r²SCAN run on ReMnIr6 in P4/mmm finished: bulk modulus B_0 = 328 GPa
r²SCAN run on ordered Sn0.25Ge0.5Si0.25 in I-42d finished: rigidity modulus = 48.7 GPa, elastic modulus (E) = 118 GPa